Compound; Space group; Case; Theory; Result
La2MgSnO6; P21/c; -; DFT (r2SCAN); m_pol (holes) 4.0 m0
monoclinic Na2CeBiSe4; P2/m, #10; -; r2SCAN+rVV10 shifted to the HSE06 gap; "calculated excess of the optical onset over the energy gap 0.68 eV; ideal solar cell efficiency for a 0.5 μm thick absorber with direct absorption only 4.5 %"
CuBC4N4; P-43m; -; DFT (r2SCAN); "polaron effective mass m*p (electron) 4.7 m0; m_pol (holes) 7.7 m0"
orthorhombic Sr2CaAu; Pnma, #62; gold-197 Mössbauer spectra; DFT (r2SCAN); "QS(Au) -1.52 mm/s; Au-site Vzz -13.1 ×10²¹ V/m²; η of the EFG at Au 0.76"